Computed values

Q: What does LAK on r²SCAN geometries give for an In atom (bonded to 5 O; 3.88 Å from the defect) at an O vacancy (charge 0; the missing O was bonded to 1 Ga and 3 Zn; nearest metals Zn at 1.7 Å, Zn at 1.8 Å, Ga at 1.8 Å, Zn at 2.6 Å and In at 3.4 Å) in amorphous InGaZnO4 (remark: such values missed their lab check, which had only other elements; a learned potential made the glass)?
A: The nuclear quadrupole interaction constant C_Q(¹¹⁵In) is 254 MHz.